ordered BaMgAl0.5Ga2.5 (space group #21)
functional: PBEsol
remark: doubtful: it relaxed to a cell whose proportions differ from the given one's by over 8%
polycrystalline longitudinal elastic wave velocity v_l: 4.357 km/s
transverse acoustic velocity v_T in polycrystalline form: 2.634 km/s
elastic Debye temperature θ_D: 304.4 K